Simulation summary

* ThCrSrN4 (P2_1/m, #11): DFT-r2SCAN hole effective mass along a direction 2° from [101] 1.4 m0, effective mass of holes in the b direction 1.8 m0, hole effective mass along a direction 10° from [10−1] 30 m0